the reaction CH2NH* → CH2* + NH* on Al/Ni-terminated NiAl(110) was studied in harmonic transition-state theory on rev-vdW-DF2 (remark: this method missed its lab check on barriers), where its log10 of the forward rate coefficient in s⁻¹ at 200 °C equals 3.7, its log10 of the forward rate coefficient in s⁻¹ at 300 °C equals 5.5, its log10 of the forward rate coefficient in s⁻¹ at 400 °C equals 6.7, its 300 °C reverse rate constant per site at unit coverages, log10(k/s⁻¹) equals 3.4 and its log10 of the fraction of gas-phase collisions with the surface that lead to reaction at 300 °C equals -2.5.
the reaction ScCp2* + AlH3Cl* → ScHCp2* + AlH2Cl* on Al/Sc-terminated Al3Sc(111) was studied in harmonic transition-state theory on r2SCAN+rVV10//rev-vdW-DF2 (remark: the same calculation in rev-vdW-DF2 missed its lab check on barriers; only an estimate, as no saddle converged), where its log10 of the forward reaction rate per site in s⁻¹ at unit coverages and 200 °C equals 12.2, its log10 of the forward reaction rate per site in s⁻¹ at unit coverages and 300 °C equals 12.2, its log10 of the forward reaction rate per site in s⁻¹ at unit coverages and 400 °C equals 12.2 and its 300 °C reverse rate constant per site at unit coverages, log10(k/s⁻¹) equals 8.3.
Within harmonic transition-state theory on r2SCAN+rVV10//rev-vdW-DF2, the reaction Mo((CH3)3CN)2(N(CH3)2)2* → Mo((CH3)3CN)(N(CH3)2)2* + (CH3)3CN* on Mo(110) precovered with 1.1 (CH3)3CN per nm² (1.75 nm² cell) (remark: the same calculation in rev-vdW-DF2 missed its lab check on clean surfaces' barriers; an adsorbed state may be short-lived; only an estimate, as no saddle converged; may be too fast, as any rise to the separated fragments isn't counted) is found to have a log10 of the forward rate coefficient in s⁻¹ at 200 °C of 7.8, a log10 of the forward rate coefficient in s⁻¹ at 300 °C of 8.8 and a log10 of the forward rate coefficient in s⁻¹ at 400 °C of 9.5.
*CH3CNCH → *CH2CNCH + *H on the Al/Ir-terminated IrAl(110) facet was studied in harmonic transition-state theory on RPBE//rev-vdW-DF2, where its log10 of the forward rate coefficient in s⁻¹ at 200 °C equals -0.4, its log10 of the forward rate coefficient in s⁻¹ at 300 °C equals 1.8, its log10 of the forward rate coefficient in s⁻¹ at 400 °C equals 3.4 and its 300 °C reverse rate constant per site at unit coverages, log10(k/s⁻¹) equals 5.2.
Within harmonic transition-state theory on r2SCAN+rVV10//rev-vdW-DF2, the reaction Hacac* → acac* + H* on Ir(211) (Hacac: acetylacetone (enol), acac: acetylacetonate) (remark: the same calculation in rev-vdW-DF2 missed its lab check on barriers) is found to have a log10 of the forward rate coefficient in s⁻¹ at 200 °C of 7.1, a log10 of the forward rate coefficient in s⁻¹ at 300 °C of 8.2, a log10 of the forward rate coefficient in s⁻¹ at 400 °C of 8.9, a 300 °C reverse rate constant per site at unit coverages, log10(k/s⁻¹) of 0.9 and a log10 of the fraction of gas-phase collisions with the surface that lead to reaction at 300 °C of 0.0.
Within harmonic transition-state theory on RPBE//rev-vdW-DF2, the splitting of SiBr2N(CH3)2* into N(CH3)2* and SiBr2* on the TaSi2(10-12) surface with silicon as the outermost layer is found to have a log10 of the forward rate coefficient in s⁻¹ at 200 °C of 4.6, a log10 of the forward rate coefficient in s⁻¹ at 300 °C of 6.2, a log10 of the forward rate coefficient in s⁻¹ at 400 °C of 7.2 and a 300 °C reverse rate constant per site at unit coverages, log10(k/s⁻¹) of 8.2.
Within harmonic transition-state theory on rev-vdW-DF2, the conversion of adsorbed MoF6 and adsorbed SiCl3 into adsorbed MoF5 and adsorbed SiCl3F on Si-terminated tetragonal MoSi2(112) (remark: this method missed its lab check on barriers; the path may rise further; only an estimate, as no saddle converged; further bonds break past the saddle) is found to have a log10 of the forward reaction rate per site in s⁻¹ at unit coverages and 200 °C of 5.3, a log10 of the forward reaction rate per site in s⁻¹ at unit coverages and 300 °C of 6.3, a log10 of the forward reaction rate per site in s⁻¹ at unit coverages and 400 °C of 7.0 and a 300 °C reverse rate constant per site at unit coverages, log10(k/s⁻¹) of 7.3.
Within harmonic transition-state theory on r2SCAN+rVV10//rev-vdW-DF2, the reaction Al(CH3CH(CH2)CH3)2(iPr-amd)* → Al(CH3CH(CH2)CH3)(iPr-amd)* + CH3CH(CH2)CH3* on Al/Co-terminated CoAl(110) (iPr-amd: N,N'-diisopropylacetamidinate) (remark: the same calculation in rev-vdW-DF2 missed its lab check on barriers; the slab's lower magnetic state isn't used; further bonds break past the saddle) is found to have a log10 of the forward rate coefficient in s⁻¹ at 200 °C of 12.1, a log10 of the forward rate coefficient in s⁻¹ at 300 °C of 12.3, a log10 of the forward rate coefficient in s⁻¹ at 400 °C of 12.4, a 300 °C reverse rate constant per site at unit coverages, log10(k/s⁻¹) of 1.5 and a log10 of the fraction of gas-phase collisions with the surface that lead to reaction at 300 °C of 0.0.
the reaction Al(CH3)2* + CuCl* → Al(CH3)2Cl* + Cu* on Al-terminated θ-CuAl2(001) was studied in harmonic transition-state theory on RPBE//rev-vdW-DF2 (remark: the saddle is only one stage's, and another may be higher; a lower minimum lies just before the saddle; DFT didn't follow the whole path), where its log10 of the forward reaction rate per site in s⁻¹ at unit coverages and 200 °C equals 13.0, its log10 of the forward reaction rate per site in s⁻¹ at unit coverages and 300 °C equals 13.1 and its log10 of the forward reaction rate per site in s⁻¹ at unit coverages and 400 °C equals 13.1.
the conversion of adsorbed NH3 and adsorbed oxygen into adsorbed NH2 and adsorbed OH on Al/Rh-terminated RhAl(110) was studied in harmonic transition-state theory on rev-vdW-DF2 (remark: this method missed its lab check on barriers), where its log10 of the forward reaction rate per site in s⁻¹ at unit coverages and 200 °C equals 4.6, its log10 of the forward reaction rate per site in s⁻¹ at unit coverages and 300 °C equals 5.8, its log10 of the forward reaction rate per site in s⁻¹ at unit coverages and 400 °C equals 6.8 and its 300 °C reverse rate constant per site at unit coverages, log10(k/s⁻¹) equals 8.5.
Within harmonic transition-state theory on rev-vdW-DF2, *SiH3I → *SiH3 + *I on the Co/Si-terminated CoSi(100) facet (remark: this method missed its lab check on barriers; it probably has a faster way to split) is found to have a log10 of the forward rate coefficient in s⁻¹ at 200 °C of 9.6, a log10 of the forward rate coefficient in s⁻¹ at 300 °C of 10.1, a log10 of the forward rate coefficient in s⁻¹ at 400 °C of 10.5, a 300 °C reverse rate constant per site at unit coverages, log10(k/s⁻¹) of 9.1 and a log10 of the fraction of gas-phase collisions with the surface that lead to reaction at 300 °C of 0.0.
Within harmonic transition-state theory on r2SCAN+rVV10//rev-vdW-DF2, surface decomposition of NbI4* to NbI3* + I* on the Si termination of NbSi2(10-12) (remark: the same calculation in rev-vdW-DF2 missed its lab check on barriers; the surface itself rearranges) is found to have a log10 of the forward rate coefficient in s⁻¹ at 200 °C of 9.7, a log10 of the forward rate coefficient in s⁻¹ at 300 °C of 10.2, a log10 of the forward rate coefficient in s⁻¹ at 400 °C of 10.5 and a 300 °C reverse rate constant per site at unit coverages, log10(k/s⁻¹) of 7.1.
Within harmonic transition-state theory on r2SCAN+rVV10//rev-vdW-DF2, bond scission in adsorbed SiH2Cl yielding SiHCl* + H* on the Ni/Si termination of NiSi(010) (Miller indices for b < a < c) (remark: the same calculation in rev-vdW-DF2 missed its lab check on barriers; the barrier may be too low, as DFT didn't follow the whole path) is found to have a log10 of the forward rate coefficient in s⁻¹ at 200 °C of 10.9, a log10 of the forward rate coefficient in s⁻¹ at 300 °C of 11.3, a log10 of the forward rate coefficient in s⁻¹ at 400 °C of 11.6 and a 300 °C reverse rate constant per site at unit coverages, log10(k/s⁻¹) of 3.5.
conversion of surface-bound cyclo[CCCH2CHCHCCH2CH] to cyclo[CCCH2CHCHCCHCH] by O adatoms, with OH* as co-product, on Rh(111) was studied in harmonic transition-state theory on RPBE//rev-vdW-DF2, where its log10 of the forward reaction rate per site in s⁻¹ at unit coverages and 200 °C equals 1.3, its log10 of the forward reaction rate per site in s⁻¹ at unit coverages and 300 °C equals 3.4, its log10 of the forward reaction rate per site in s⁻¹ at unit coverages and 400 °C equals 4.9 and its 300 °C reverse rate constant per site at unit coverages, log10(k/s⁻¹) equals 3.3.
*CH2NH2 → *CH2NH + *H on the Hf/N-terminated HfN(100) facet was studied in harmonic transition-state theory on r2SCAN+rVV10//rev-vdW-DF2 (remark: the same calculation in rev-vdW-DF2 missed its lab check on barriers; the program warned about an electronic state; the barrier may be too low, as DFT didn't follow the whole path), where its log10 of the forward rate coefficient in s⁻¹ at 200 °C equals 1.9, its log10 of the forward rate coefficient in s⁻¹ at 300 °C equals 3.8, its log10 of the forward rate coefficient in s⁻¹ at 400 °C equals 5.1 and its 300 °C reverse rate constant per site at unit coverages, log10(k/s⁻¹) equals -1.3.
the reaction Ru(PhEt)(chd)* + O* → Ru(cyclo[C(CHCH3)CHCHCHCHCH])(chd)* + OH* on Ru(10-11) (PhEt: ethylbenzene, chd: 1,3-cyclohexadiene) was studied in harmonic transition-state theory on RPBE//rev-vdW-DF2, where its log10 of the forward reaction rate per site in s⁻¹ at unit coverages and 200 °C equals -3.9, its log10 of the forward reaction rate per site in s⁻¹ at unit coverages and 300 °C equals -0.9, its log10 of the forward reaction rate per site in s⁻¹ at unit coverages and 400 °C equals 1.2 and its 300 °C reverse rate constant per site at unit coverages, log10(k/s⁻¹) equals -13.6.